Simulation summary

Compound, Symmetry, Functional, Result
AgCoPdO₄, #74, r²SCAN+U, conduction-band Fröhlich electron–phonon coupling constant 0.262; polaronic binding energy of a conduction electron 16 meV; electron-polaron mass m_pol 0.71 m0; effective longitudinal optical phonon frequency 60 meV
BaTiV₂O₈, #12, DFT (r2SCAN), conduction-band Fröhlich electron–phonon coupling constant 3.26; polaronic binding energy of a conduction electron 233 meV; electron-polaron mass m_pol 2.7 m0; dimensionless Fröhlich hole–phonon coupling constant 4.94; hole-polaron binding energy E_b 368 meV; effective longitudinal optical phonon frequency 70 meV
Mg₂(AsO₄)F, #9, DFT (r2SCAN), conduction-band Fröhlich electron–phonon coupling constant 2.27; polaronic binding energy of a conduction electron 161 meV; electron-polaron mass m_pol 0.72 m0; effective longitudinal optical phonon frequency 69 meV
WN₂, #227, DFT (r2SCAN), conduction-band Fröhlich electron–phonon coupling constant 0.354; polaronic binding energy of a conduction electron 47 meV; electron-polaron mass m_pol 0.24 m0; effective longitudinal optical phonon frequency 133 meV
TmMoO₄F, #14, DFT (r2SCAN), conduction-band Fröhlich electron–phonon coupling constant 6.38; dimensionless Fröhlich hole–phonon coupling constant 5.30; hole-polaron binding energy E_b 314 meV; effective longitudinal optical phonon frequency 54 meV
ScInO₃, #194, DFT (r2SCAN), conduction-band Fröhlich electron–phonon coupling constant 1.33; polaronic binding energy of a conduction electron 95 meV; electron-polaron mass m_pol 0.41 m0; effective longitudinal optical phonon frequency 71 meV
BiZnInS₄, #74, DFT (r2SCAN), conduction-band Fröhlich electron–phonon coupling constant 0.680; polaronic binding energy of a conduction electron 24 meV; electron-polaron mass m_pol 0.26 m0; effective longitudinal optical phonon frequency 35 meV
cubic perovskite RbCaH₃, -, DFT (r2SCAN), conduction-band Fröhlich electron–phonon coupling constant 2.29; polaronic binding energy of a conduction electron 198 meV; electron-polaron mass m_pol 0.82 m0; dimensionless Fröhlich hole–phonon coupling constant 4.88; hole-polaron binding energy E_b 440 meV; polaron-renormalized hole effective mass 11 m0